Computed values

compound & space group & case & theory & median heat-carrier speed in the least thermally conductive direction [km/s] & median phonon lifetime (heat-carrying modes, minimum-κ direction) [ps] \\
\hline
Cl$_{3}$Y & C2/m & evaluated at temperature T = 300 K & r2SCAN+rVV10 & 0.98 & 7.0 \\